CuGeSiP3 (space group Cm), (010) surface / DFT (PBEsol) / surface energy γ 0.85 J/m2
(201)-oriented In<sub>2</sub>HgSe<sub>3</sub> surface (space group #51) / r2SCAN+rVV10 / surface energy γ 0.31 J/m2
Zr2HgN (space group P63/mmc), (20-21) surface / r2SCAN meta-GGA / surface energy γ 1.70 J/m2
(11-1)-oriented LiGeSbO<sub>5</sub> surface (space group #9) / r2SCAN+rVV10 / surface energy γ 1.49 J/m2
(100)-oriented Sn<sub>3</sub>CuCa surface (space group #107) / r2SCAN meta-GGA / surface energy γ 0.45 J/m2
(110)-oriented Ti<sub>2</sub>CaSrO<sub>6</sub> surface (space group #63) / r2SCAN meta-GGA / surface energy γ 1.22 J/m2
Ca7Bi3O2 (space group Cmmm), (010) surface / r2SCAN+rVV10 / surface energy γ 0.30 J/m2
(311)-oriented Ru<sub>2</sub>Mo surface (space group #63) / r2SCAN meta-GGA / surface energy γ 2.81 J/m2
(40-1)-oriented ZrZnCuTe<sub>3</sub> surface (space group #12) / r2SCAN+rVV10 (remark: perhaps lowered by a distortion) / surface energy γ 0.35 J/m2
(010)-oriented BiLuO<sub>4</sub> surface (space group #13) / r2SCAN meta-GGA / surface energy γ 1.11 J/m2
(150)-oriented SnZr<sub>3</sub>N surface (space group #63) / r2SCAN meta-GGA / surface energy γ 1.69 J/m2
(111)-oriented In<sub>8</sub>GeSi<sub>7</sub>O<sub>28</sub> surface (space group #8) / r2SCAN meta-GGA / surface energy γ 1.05 J/m2
Mg5Zn6 (space group Cmmm), (131) surface / r2SCAN meta-GGA / surface energy γ 0.76 J/m2
(101)-oriented ZnPrSbO surface (space group #129) / r2SCAN+rVV10 / surface energy γ 0.93 J/m2
(113)-oriented Al<sub>5</sub>NiY surface (space group #123), spin polarisation off / r2SCAN meta-GGA / surface energy γ 1.37 J/m2
(30-1)-oriented Al<sub>31</sub>InSb<sub>16</sub>P<sub>16</sub> surface (space group #5) / r2SCAN meta-GGA / surface energy γ 0.79 J/m2
Ga₅PdTm (space group P4/mmm), (1 0 1) slab / r2SCAN meta-GGA / surface energy γ 1.08 J/m2
(001)-oriented GaRhGe surface (space group #11) / r2SCAN meta-GGA / surface energy γ 0.86 J/m2
(101)-oriented Sn<sub>4</sub>SI<sub>6</sub> surface (space group #12) / r2SCAN+rVV10 (remark: perhaps lowered by a distortion) / surface energy γ 0.19 J/m2
(20-21)-oriented NiAs-type SnPt surface (space group #194) / RPBE / surface energy γ 0.83 J/m2
(0001)-oriented Zr<sub>2</sub>Y<sub>3</sub>Sb<sub>3</sub> surface (space group #193) / r2SCAN+rVV10 / surface energy γ 1.46 J/m2
(010)-oriented Sn<sub>4</sub>Sc<sub>5</sub> surface (space group #62) / r2SCAN meta-GGA / surface energy γ 1.07 J/m2
(001)-oriented Sr<sub>3</sub>Ge<sub>2</sub>Se<sub>7</sub> surface (space group #14) / r2SCAN+rVV10 / surface energy γ 0.49 J/m2
(111)-oriented NbHfB<sub>2</sub> surface (space group #38) / DFT-LDA / surface energy γ 3.20 J/m2